{"compound": "reaction Pt(MeCp)(CH3)3(g) + SiH2I2(g) → PtSi(s) + cyclo[C(CH2)CHCHCHCH](g) + 3/2 C2H4(g) + 2 H2(g) + 2 HI(g)", "method": "ωB97M-V with measured sublimation enthalpies and rev-vdW-DF2's formation energy of the solid", "remark": "this method missed its lab check", "heat of reaction at 298 K (ΔH) [eV]": 0.66}
{"compound": "the gas-phase dissociative electron attachment e⁻ + C2HCl3 → CCl2CH⁻ (as loosely held pieces) + Cl", "system": "parent molecule: trichloroethylene", "method": "CCSD(T)//ωB97X-D3(BJ)", "remark": "not checked against measurements", "thermochemical onset at 0 K [eV]": 0.95}
{"compound": "hydroxylated α-Al2O3(0001), with 15.3 bridging OH per nm², after replacing 0.7 OH per nm² by Br", "system": "1.37 nm² cell", "method": "HSE06//r2SCAN+rVV10", "vacuum-level shift ΔE_vac from the unmodified surface, with the slab-interior potential as reference [eV]": 1.05}
{"compound": "GaN(0001) with adsorbed H", "system": "neutral Be atom on Ga's site, H on three top atoms in four, 1.05 nm² cell", "method": "rev-vdW-DF2//r2SCAN+rVV10", "remark": "r2SCAN+rVV10 missed its lab check; the polar slab has an unscreened field", "segregation energy from the fifth atomic layer to the top atomic layer (a covered site) (negative if favourable) [eV]": 0.29, "segregation energy from the fifth atomic layer to the top atomic layer (a threefold site) (negative if favourable) [eV]": -0.54, "E_seg (atomic layer 5 → 3, negative if favorable) [eV]": -0.04}
{"compound": "YAlGe", "space_group": "Cmcm", "system": "r2SCAN structure, axes a < c < b", "method": "PBEsol + Boltzmann transport with a constant mean free path", "remark": "the same calculation in r2SCAN missed its lab check; so anisotropic that a polycrystal's value can lie far from the mean", "Hall carrier concentration nH at 295 K (from the magnitude of the mean RH) [×10²² cm⁻³]": 1.59, "Hall mobility at 295 K normalized to a 1 nm mean free path [cm2/V·s]": 1.89}
{"compound": "gaseous Nb(OMe)2", "system": "name: dimethoxoniobium", "method": "ωB97M-V//ωB97X-D3(BJ)", "energy of the relaxed cation relative to the cation at the neutral geometry [eV]": -0.09, "ΔE for anion relaxation from the neutral equilibrium structure [eV]": -0.02}
{"compound": "decomposition of adsorbed COH to adsorbed OH and adsorbed atomic carbon on the W(110) surface", "method": "harmonic transition-state theory on rev-vdW-DF2", "remark": "this method missed its lab check on barriers", "lg(k_fwd/s⁻¹) at 200 °C": 5.1, "lg(k_fwd/s⁻¹) at 300 °C": 6.4, "lg(k_fwd/s⁻¹) at 400 °C": 7.3, "base-10 logarithm of the per-site reverse rate constant in s⁻¹ at 300 °C and unit coverages": -4.2}
{"compound": "dissociation of adsorbed CO into C* and O* on Mo(321)", "method": "optB88-vdW//rev-vdW-DF2", "remark": "the same calculation in rev-vdW-DF2 missed its lab check", "energy barrier for the surface reaction from the adsorbed initial state [eV]": 0.54, "transition-state energy relative to the gas-phase reactant [eV]": -1.58}
{"compound": "aqueous [Cd(C3H4N2)(H2O)5]²⁺", "system": "octahedral, singlet, ligand bound by 1 ring N, protonated at ring N; ligand, in any protonation state: pyrazole", "method": "B3LYP-D4/C-PCM with no outer waters", "Cd–N(ring) distance [Å]": 2.259, "shortest Cd–OH2 bond length [Å]": 2.335, "Cd–H2O bond length (max) [Å]": 2.406}
{"compound": "Y₆Pt₁₃Ga₄", "space_group": "Im-3m", "system": "r2SCAN structure", "method": "r2SCAN with spin–orbit coupling + Boltzmann transport with a constant mean free path", "remark": "the same calculation in r2SCAN missed its lab check; the mean Hall coefficient's sign depends on the scattering that is assumed", "ordinary RH at 295 K (low-field limit, negative if electron-like) [×10⁻¹⁰ m³/C]": -1.80}
{"compound": "P42/nmc tetragonal ZrO₂:(Gd,F), Gd on 6.25% of cation sites, F on 3.12% of anion sites", "system": "stress-free, one quasi-random Zr30Gd2O62F2 cell", "method": "DFT (LDA)", "remark": "not checked against measurements; 4f levels left out", "calculated bandgap (counting any defect levels) [eV]": 4.00}
{"compound": "the reaction HCOO* → HCO* + O* on Ir(211)", "method": "r2SCAN+rVV10//rev-vdW-DF2", "remark": "the same calculation in rev-vdW-DF2 missed its lab check", "energy barrier for the surface reaction from the adsorbed initial state [eV]": 1.38}
{"compound": "process SiH(SiH₃)₂(g) + e⁻ → Si(SiH₃)₂(g) + H⁺(g) + 2e⁻", "method": "ωB97M-V//ωB97X-D3(BJ)", "remark": "not checked against measurements", "thermochemical onset at 0 K [eV]": 16.41}
{"compound": "ion-pair production in the gas phase (e + TeCl(NH₂) → TeCl⁺ + NH₂⁻ + e)", "method": "r2SCAN-D4//ωB97X-D3(BJ)", "remark": "not checked against measurements", "thermochemical onset at 0 K [eV]": 10.48}
{"compound": "β-gallium(III) oxide", "system": "Sn replacing Ga, octahedral Ga site, charge +1, no free-carrier scattering, 1e20 defects/cm³", "method": "PBEsol (partly with r2SCAN force constants) + T-matrix and Boltzmann transport", "remark": "the same calculation in r2SCAN missed its lab check on dopants that give free carriers; the defect's scattering is probably a little low", "average phonon-defect scattering rate at 1.5 THz [ns⁻¹]": 0.66, "average phonon-defect scattering rate at 2 THz [ns⁻¹]": 3.1, "average phonon-defect scattering rate at 3 THz [ns⁻¹]": 23, "average phonon-defect scattering rate at 4 THz [ns⁻¹]": 32, "average phonon-defect scattering rate at 6 THz [ns⁻¹]": 26}
{"compound": "adsorbed W(CO)₆ on fluorinated monoclinic-phase HfO₂(001) with a bridging F density of 7.6 nm⁻²", "system": "coverage 0.95 per nm², intact", "method": "r2SCAN+rVV10", "remark": "one of several forms of this termination; the surface is metastable, as it has a lower form", "surface deformation energy [eV]": 0.13, "adsorbate distortion energy [eV]": 0.04, "adsorbate-surface interaction energy relative to the deformed fragments [eV]": -1.17, "nonlocal vdW term of the adsorption energy [eV]": -0.51}
{"compound": "O-site F dopant in amorphous InGaZnO (In/Ga/Zn = 5/1/6)", "system": "at an O site originally bonded to Zn at 2.02 Å, Zn at 2.03 Å, In at 2.17 Å, In at 2.19 Å, Fermi level at the conduction band minimum, against ½F2 and ½O2", "method": "DFT-HSE06", "remark": "a learned potential made the glass; not checked against measurements; one site in one model", "energy required to form the defect in charge state +1 [eV]": -1.32, "energy required to form the defect in charge state -1 [eV]": -0.01}
{"compound": "isolated N⁰–K⁰ atom pair", "system": "lowest electronic state found, relative to the separate atoms", "method": "scalar-relativistic LDA", "remark": "not checked against measurements", "interaction energy at a separation of 0.35 Å [eV]": 887.4, "interaction energy at a separation of 0.4 Å [eV]": 640.7, "interaction energy at a separation of 0.45 Å [eV]": 479.4, "interaction energy at a separation of 0.5 Å [eV]": 367.5, "interaction energy at a separation of 0.6 Å [eV]": 216.8, "interaction energy at a separation of 0.7 Å [eV]": 123.3}
{"compound": "isolated Zr⁰–Ta⁰ atom pair", "system": "lowest electronic state found, relative to the separate atoms", "method": "scalar-relativistic Hartree-Fock", "remark": "not checked against measurements", "interaction energy at a separation of 0.8 Å [eV]": 595.6, "interaction energy at a separation of 0.9 Å [eV]": 362.9, "interaction energy at a separation of 1 Å [eV]": 224.0}
{"compound": "magnesia (MgO)", "space_group": "Fm-3m", "system": "Nb replacing Mg, charge +3, no free-carrier scattering, 1e20 defects/cm³", "method": "r2SCAN + T-matrix and Boltzmann transport", "remark": "this method missed its lab check on dopants that give free carriers; the defect's scattering is probably a little low", "average defect scattering rate of 2 THz phonons from the force-constant difference alone [ns⁻¹]": 0.40, "average defect scattering rate of 3 THz phonons from the force-constant difference alone [ns⁻¹]": 1.9, "average defect scattering rate of 4 THz phonons from the force-constant difference alone [ns⁻¹]": 4.9, "average defect scattering rate of 6 THz phonons from the force-constant difference alone [ns⁻¹]": 45, "average defect scattering rate of 8 THz phonons from the force-constant difference alone [ns⁻¹]": 150, "average defect scattering rate of 12 THz phonons from the force-constant difference alone [ns⁻¹]": 230}
{"compound": "4H-silicon carbide", "system": "vacancy on the Si sublattice paired with F at an interstitial site, 4H polytype, charge 0, spin 3/2, on the hexagonal site of Si, about Cs symmetry, nucleus: F with 1 C at 1.44 Å, part of the defect, 2.45 Å from the atom with the most spin", "method": "DFT-HSE06", "remark": "a state with opposed spins is lower; not HSE06's ground state; in a test radical the isotropic part was over 25% off the all-electron value", "principal value of A(¹⁹F) with the smallest magnitude [MHz]": 324, "intermediate-magnitude principal value of the ¹⁹F hyperfine tensor [MHz]": 372, "¹⁹F principal hyperfine coupling constant (largest in magnitude) [MHz]": 379, "AFC^core(¹⁹F) [MHz]": -26.6}
{"compound": "amorphous Al2SiO5", "system": "reaction Si-O + NH3 → Si-NH2 + H-O of one molecule with one Si-O bond, at one 1.66 Å bond picked as typical, with the attacked Si bonded to 4 O, and the leaving O to 1 Si and 2 Al at angles of 106° and 116° to the bond", "method": "transition-state theory on r2SCAN+rVV10", "remark": "not checked against measurements; a learned potential made the glass; other bonds change too; the search is unsure in glasses with a metal; the attacked bond doesn't fully break; no tunnelling or back reaction", "log10 of the reaction rate per bond in s⁻¹ at 400 °C, in equilibrium with the gas at 1 bar": -11.0, "log10 of the reaction rate per bond in s⁻¹ at 900 °C, in equilibrium with the gas at 1 bar": -4.2}
{"compound": "HZO (HfZrO₄)", "space_group": "P-1", "system": "Ta at an interstitial site, an ordered alloy", "method": "DD-RSH-CAM", "remark": "a lower state may be missing; an unsure finite-size correction; this method missed its lab check on levels", "ZPL of the conduction-band-to-defect transition (initial charge state +5) [eV]": 3.74, "relaxation energy E_rel (electron capture, initial charge +5) [eV]": 1.17, "free-to-bound emission peak (radiative electron capture, initial q = +5) [eV]": 2.57, "emission linewidth at room temperature for electron capture by the +5 charge state [eV]": 0.71}
{"compound": "H₂O₂ adsorbed on CH₃-terminated Si(111), with one CH₃ on each top Si atom", "system": "coverage 0.87 per nm², reacted: split into OH2 (unbound) and O (on Si), 1 O-O and 1 O-H bonds opened and 1 O-H bond formed", "method": "HSE06-D3//r2SCAN+rVV10", "remark": "not checked against measurements; other products may be lower", "adsorption energy of the reacted state relative to the gas-phase molecule (negative if exothermic) [eV]": -4.30}
{"compound": "bixbyite In2O3", "space_group": "Ia-3", "system": "vacancy of O next to interstitial H, net spin 1 μB at charge +2 and 0 μB at charge +1, in a metastable form at charge +2", "method": "DFT-HSE06", "remark": "one charge is never the lowest (negative U); the pair isn't bound at some charges; one vibration describes it poorly; the host also self-traps holes; such barriers missed their lab check, and real ones can be far lower", "classical barrier for hole capture at charge state +1 (configuration-coordinate diagram) [eV]": 0.34}
{"compound": "reaction TiF* + H* → Ti* + HF* on Si/Ti-terminated C54-TiSi2(131) (axes a < b < c)", "method": "harmonic transition-state theory on RPBE//rev-vdW-DF2", "remark": "only an estimate, as no saddle converged", "log10 of the site-normalized forward rate constant in s⁻¹ at unit coverages, 200 °C": -6.6, "log10 of the site-normalized forward rate constant in s⁻¹ at unit coverages, 300 °C": -3.0, "log10 of the site-normalized forward rate constant in s⁻¹ at unit coverages, 400 °C": -0.6, "base-10 logarithm of the per-site reverse rate constant in s⁻¹ at 300 °C and unit coverages": 13.1}
{"compound": "bare Au(111)", "system": "ordered monolayer of the phosphonic acid C4H11O3P (R-PO(OH)2 → RPO3H* + ½ H2, R = butyl), 4.58 molecules per nm², 1 per cell", "method": "rev-vdW-DF2", "remark": "this kind of calculation missed its lab check; without the herringbone reconstruction", "monolayer thickness d between the uppermost atoms of the uncoated substrate and of the molecules, neglecting H [Å]": 7.3}
{"compound": "amorphous oxide of Ga and Zn in the atomic ratio 1:5", "system": "O atom (bonded to 4 Zn at 1.90 to 2.06 Å), defect-free, quenched sample 1", "method": "LAK on r2SCAN geometries", "remark": "such values missed their lab check; a learned potential made the glass; the sign means little, as η is near 1", "¹⁷O QCC (C_Q) [MHz]": -0.54}
{"compound": "SiCl4 adsorbed on bare Ge(100), with buckled dimers (p(2×2))", "system": "coverage 0.78 per nm², intact", "method": "r2SCAN+rVV10", "remark": "this method missed its lab check; at best metastable, as a reacted form is lower in r2SCAN+rVV10", "adsorption energy, negative when adsorption is favourable [eV]": -0.44}
{"compound": "cubic diamond (carbon)", "system": "Si at a substitutional site paired with the C self-interstitial, charge -2, Cs symmetry, local vibrational mode: the 2nd highest of 2", "method": "DFT-r2SCAN", "harmonic wavenumber ν̃ [cm^-1]": 1645, "harmonic wavenumber ν̃ with the defect's carbon-12 atom replaced by carbon-13 [cm^-1]": 1607}
{"compound": "InGaZnO₄ in the amorphous state", "system": "O atom (neighbours Ga at 1.83 Å (which has 4 O), Zn at 1.95 Å (5 O), Zn at 1.98 Å (4 O)), defect-free, quenched sample 8, rearranged to a lower form, 1 eV broadening, energy scale calibrated to ZnO's measured peak", "method": "LAK with a full core hole on r2SCAN geometries", "remark": "not checked against measurements; a learned potential made the glass", "O K-edge σ_abs at peak 1 of 3 [Mb]": 1.07, "σ_abs at O K-edge peak 2 of 3 [Mb]": 0.55, "O K-edge XANES peak cross-section (peak 3 of 3) [Mb]": 0.49}
{"compound": "H_i defect in amorphous In-Ga-Zn oxide, cation ratio In:Ga:Zn = 5:1:3", "system": "168-atom sample no. 6", "method": "HSE06 (relaxed in HSE06) + transition-state theory with r2SCAN prefactors", "remark": "a learned potential made the glass; the activation energy is too high, to judge by measurements", "base-10 logarithm of the defect diffusivity in cm²/s at 100 °C in the +1 charge state": -18.9, "base-10 logarithm of the defect diffusivity in cm²/s at 200 °C in the +1 charge state": -15.1, "base-10 logarithm of the defect diffusivity in cm²/s at 300 °C in the +1 charge state": -12.6, "base-10 logarithm of the defect diffusivity in cm²/s at 400 °C in the +1 charge state": -10.9}